Simulation summary

crystal  functional  remark  shortest I-Ni distance [Å]
CdCl2-type NiI2  rev-vdW-DF2  open d shells are described poorly without a U  2.727